Compound; Space group; Method; Result
tetragonal Re4CaSi2; P42/mnm; r2SCAN, with independent particles; "Im(ñ) of the film at 193 nm 2.04; 193 nm refractive index (RI) of the film 1.74; thickness for OD 3 at 193 nm 52 nm"
monoclinic SrGeN2; P21/c; r2SCAN with the gap of HSE06, with independent particles; "Im(ñ) of the film at 193 nm 1.15; 193 nm refractive index (RI) of the film 2.72"
cubic CoMn7; Im-3m; r2SCAN, with independent particles; "Im(ñ) of the film at 193 nm 1.74; 193 nm refractive index (RI) of the film 1.05"
triclinic VGaO4; P-1; r2SCAN with the gap of HSE06, with independent particles; "Im(ñ) of the film at 193 nm 1.13; 193 nm refractive index (RI) of the film 2.24"